Ca<sub>12</sub>Sn<sub>2</sub>SiGeO<sub>4</sub> [#25] was studied in PBE0 (remark: doubtful: it includes the strain energy of another functional's geometry), where its Ca<sub>6</sub>SnGeO<sub>2</sub>–Ca<sub>6</sub>SnSiO<sub>2</sub> mixing energy (Pmma endmembers as reference) equals 0.002 meV atom⁻¹.